{"formula": "amorphous In-Zn oxide (In:Zn = 1:2)", "case": "Zn atom (bonded to 4 O at 1.90 to 2.05 Å), defect-free, quenched sample 2", "xc": "r2SCAN", "remark": "such values missed their lab check; a learned potential made the glass", "quadrupole coupling C_Q of ⁶⁷Zn [MHz]": -20.8, "field-gradient asymmetry η": 0.87}
{"formula": "a-InGaZnO₄ at a low density of 5.24 g/cm³", "case": "Zn atom (bonded to 4 O; 3.00 Å from the defect) at an O vacancy holding two H (charge +2; as one H on metal and a hydroxyl; the missing O was bonded to 2 In and 2 Zn; nearest metals Zn at 1.9 Å, Zn at 2.0 Å, In at 2.3 Å, In at 2.7 Å and Ga at 3.5 Å)", "xc": "HSE06 on r2SCAN geometries", "remark": "such values missed their lab check; a learned potential made the glass", "quadrupole coupling C_Q of ⁶⁷Zn [MHz]": 33.5}